Computed values

Zr3InC (C2/m), (100) slab, 9.7 Å thick layer by DFT-HSE06 => DOS within ~0.2 eV of EF 0.516 states/eV per atom
Ta3MoZn8 (P3m1), Cu_Zn (site 1 of 4), 1 in every 24 substituted by r2SCAN+SOC => DOS within ~0.4 eV of EF 0.384 states/eV per atom
YVO4 (I41/amd), Re substituting for Y, 1 in 8 by DFT-r2SCAN (remark: doubtful) => net spin magnetisation per cell 2 μB, largest on-site spin moment 1.556 μB
Au4AgCu2Sn5 (P3m1), Ag_Sn^{0} (site 5 of 5), 36-atom cell, chemical potentials of the pure elements by MACE-MPA-0 (machine-learned potential) => defect formation energy 0.59 eV
TaReSi (P31m), V substituting for Ta, 1 in 9 by DFT-r2SCAN => unit-cell edge length a 6.814 Å, cell length c 3.270 Å, average of the 11 shortest interatomic distances from the doping site 2.753 Å, volume change per atom -0.865 %
Ti2V2W3 (R-3m), (10-11) slab, 7.5 Å thick layer by DFT-r2SCAN => DOS within ~0.2 eV of EF 0.776 states/eV per atom, spin polarization near the Fermi level -11.26 %, largest on-site spin moment 2.044 μB
Al5P2Sb3 (Imm2), (100) surface, 4.2 Å film by DFT (LDA) => conduction band minimum below the vacuum level 3.77 eV
NiCu5Al4 (Cm) by DFT-PBEsol => ΔEf -0.23 eV/atom